Ga3InN4 (Cm), (010) surface, 6.6 Å film by DFT (r2SCAN) => VBM depth below vacuum 5.83 eV